{"formula": "gaseous Cr(acac)3⁺", "case": "triplet, cation of: tris(acetylacetonato)chromium", "xc": "r²SCAN-D4//ωB97X-D3(BJ)", "remark": "a ground state's spin is unsure", "E_elec(S = 2) − E_elec(S = 1) [eV]": 0.39}
{"formula": "gaseous ReF4⁻", "case": "triplet, anion of: rhenium tetrafluoride", "xc": "ωB97M-V//ωB97X-D3(BJ)", "remark": "a ground state's spin is unsure", "E_elec(S = 2) − E_elec(S = 1) [eV]": 0.01}
{"formula": "gaseous TaI2⁻", "case": "triplet, anion of: tantalum diiodide", "xc": "r²SCAN-D4//ωB97X-D3(BJ)", "remark": "a ground state's spin is unsure", "E_elec(S = 2) − E_elec(S = 1) [eV]": -0.16}
{"formula": "gaseous MoH(CO)2⁺", "case": "triplet, cation of: dicarbonylhydridomolybdenum", "xc": "r²SCAN-D4//ωB97X-D3(BJ)", "remark": "a ground state's spin is unsure", "E_elec(S = 2) − E_elec(S = 1) [eV]": 0.30}
{"formula": "gaseous Ru(NMe2)2", "case": "name: bis(dimethylamido)ruthenium", "xc": "PBE0-D3(BJ)//ωB97X-D3(BJ)", "E_elec(S = 2) − E_elec(S = 1) [eV]": 0.23}
{"formula": "gaseous OsMe⁻", "case": "triplet, anion of: methylosmium", "xc": "ωB97M-V//ωB97X-D3(BJ)", "remark": "a ground state's spin is unsure", "E_elec(S = 2) − E_elec(S = 1) [eV]": 0.11}
{"formula": "gaseous Mn(CO)2⁻", "case": "triplet, anion of: dicarbonylmanganese", "xc": "B2GP-PLYP-D3(BJ)//ωB97X-D3(BJ)", "remark": "the quintet is spin-contaminated, so the true gap may differ much; a ground state's spin is unsure", "E_elec(S = 2) − E_elec(S = 1) [eV]": 0.05}
{"formula": "gaseous MoO(Me-amd)⁻", "case": "triplet, anion of: (N,N'-dimethylacetamidinato)oxomolybdenum", "xc": "ωB97M-V//ωB97X-D3(BJ)", "remark": "a ground state's spin is unsure", "E_elec(S = 2) − E_elec(S = 1) [eV]": 0.30}
{"formula": "gaseous Mo(iPrCp)⁺", "case": "triplet, rearranged, cation of: (isopropylcyclopentadienyl)molybdenum", "xc": "r²SCAN-D4//ωB97X-D3(BJ)", "E_elec(S = 2) − E_elec(S = 1) [eV]": 0.21}
{"formula": "gaseous MoOBr⁻", "case": "triplet, anion of: bromooxomolybdenum", "xc": "r²SCAN-D4//ωB97X-D3(BJ)", "remark": "a ground state's spin is unsure", "E_elec(S = 2) − E_elec(S = 1) [eV]": -0.18}
{"formula": "gaseous Co(OAc)2⁺", "case": "triplet, cation of: bis(acetato)cobalt", "xc": "PBE0-D3(BJ)//ωB97X-D3(BJ)", "E_elec(S = 2) − E_elec(S = 1) [eV]": 0.51}
{"formula": "gaseous V(OiPr)2⁻", "case": "triplet, anion of: diisopropoxovanadium", "xc": "B2GP-PLYP-D3(BJ)//ωB97X-D3(BJ)", "remark": "spin-contaminated", "E_elec(S = 2) − E_elec(S = 1) [eV]": 0.31}
{"formula": "gaseous RuF2Cl2", "case": "name: dichlorodifluororuthenium", "xc": "B2GP-PLYP-D3(BJ)//ωB97X-D3(BJ)", "remark": "a ground state's spin is unsure", "E_elec(S = 2) − E_elec(S = 1) [eV]": -0.07, "triplet-to-singlet electronic energy change [eV]": 0.05}
{"formula": "gaseous WMe3⁻", "case": "triplet, anion of: trimethyltungsten", "xc": "B2GP-PLYP-D3(BJ)//ωB97X-D3(BJ)", "E_elec(S = 2) − E_elec(S = 1) [eV]": 0.24}
{"formula": "gaseous MoO(OEt)⁻", "case": "triplet, anion of: ethoxooxomolybdenum", "xc": "ωB97M-V//ωB97X-D3(BJ)", "E_elec(S = 2) − E_elec(S = 1) [eV]": 0.48}
{"formula": "gaseous Ru(O)H⁻", "case": "triplet, anion of: hydridooxoruthenium", "xc": "ωB97M-V//ωB97X-D3(BJ)", "remark": "a ground state's spin is unsure", "E_elec(S = 2) − E_elec(S = 1) [eV]": 0.13}
{"formula": "gaseous VI2⁺", "case": "triplet, cation of: vanadium diiodide", "xc": "B2GP-PLYP-D3(BJ)//ωB97X-D3(BJ)", "remark": "spin-contaminated", "E_elec(S = 2) − E_elec(S = 1) [eV]": 0.35}
{"formula": "gaseous Mo(EtCp)⁺", "case": "triplet, rearranged, cation of: (ethylcyclopentadienyl)molybdenum", "xc": "r²SCAN-D4//ωB97X-D3(BJ)", "E_elec(S = 2) − E_elec(S = 1) [eV]": 0.19}
{"formula": "gaseous TaH2⁻", "case": "triplet, anion of: tantalum dihydride", "xc": "PBE0-D3(BJ)//ωB97X-D3(BJ)", "remark": "a ground state's spin is unsure", "E_elec(S = 2) − E_elec(S = 1) [eV]": -0.15}
{"formula": "gaseous RuHF2⁺", "case": "triplet, cation of: difluorohydridoruthenium", "xc": "r²SCAN-D4//ωB97X-D3(BJ)", "E_elec(S = 2) − E_elec(S = 1) [eV]": 0.04}
{"formula": "gaseous Ru(iPrCp)⁻", "case": "triplet, anion of: (isopropylcyclopentadienyl)ruthenium", "xc": "B2GP-PLYP-D3(BJ)//ωB97X-D3(BJ)", "remark": "a ground state's spin is unsure", "E_elec(S = 2) − E_elec(S = 1) [eV]": 0.18}
{"formula": "gaseous W(O)H⁻", "case": "triplet, anion of: hydridooxotungsten", "xc": "r²SCAN-D4//ωB97X-D3(BJ)", "E_elec(S = 2) − E_elec(S = 1) [eV]": 0.07}
{"formula": "gaseous RuF3⁺", "case": "triplet, cation of: ruthenium trifluoride", "xc": "ωB97M-V//ωB97X-D3(BJ)", "remark": "a ground state's spin is unsure", "E_elec(S = 2) − E_elec(S = 1) [eV]": 0.12}
{"formula": "gaseous WCl2(NH2)⁻", "case": "triplet, anion of: amidodichlorotungsten", "xc": "r²SCAN-D4//ωB97X-D3(BJ)", "remark": "a ground state's spin is unsure", "E_elec(S = 2) − E_elec(S = 1) [eV]": 0.01}
{"formula": "gaseous Ru(O2CH)⁺", "case": "triplet, cation of: (formato)ruthenium", "xc": "B2GP-PLYP-D3(BJ)//ωB97X-D3(BJ)", "E_elec(S = 2) − E_elec(S = 1) [eV]": 0.18}
{"formula": "gaseous Co(acac)2⁻", "case": "triplet, anion of: bis(acetylacetonato)cobalt", "xc": "r²SCAN-D4//ωB97X-D3(BJ)", "remark": "a ground state's spin is unsure", "E_elec(S = 2) − E_elec(S = 1) [eV]": 0.28}
{"formula": "gaseous MoCpMe2⁻", "case": "triplet, anion of: (cyclopentadienyl)dimethylmolybdenum", "xc": "B2GP-PLYP-D3(BJ)//ωB97X-D3(BJ)", "remark": "a ground state's spin is unsure", "E_elec(S = 2) − E_elec(S = 1) [eV]": 0.19}
{"formula": "gaseous IrF4⁺", "case": "triplet, cation of: iridium tetrafluoride", "xc": "ωB97M-V//ωB97X-D3(BJ)", "remark": "a ground state's spin is unsure", "E_elec(S = 2) − E_elec(S = 1) [eV]": 0.11, "triplet-to-singlet electronic energy change [eV]": 0.14}
{"formula": "gaseous PdO2", "case": "name: palladium dioxide", "xc": "ωB97M-V//ωB97X-D3(BJ)", "remark": "a ground state's spin is unsure; spin-contaminated", "E_elec(S = 2) − E_elec(S = 1) [eV]": 0.09}
{"formula": "gaseous TaH", "case": "name: tantalum monohydride", "xc": "r²SCAN-D4//ωB97X-D3(BJ)", "remark": "a ground state's spin is unsure", "E_elec(S = 2) − E_elec(S = 1) [eV]": -0.11}
{"formula": "gaseous RhO⁺", "case": "triplet, cation of: rhodium monoxide", "xc": "r²SCAN-D4//ωB97X-D3(BJ)", "E_elec(S = 2) − E_elec(S = 1) [eV]": 0.20}
{"formula": "gaseous IrI2⁺", "case": "triplet, cation of: iridium diiodide", "xc": "PBE0-D3(BJ)//ωB97X-D3(BJ)", "remark": "a ground state's spin is unsure", "E_elec(S = 2) − E_elec(S = 1) [eV]": -0.04}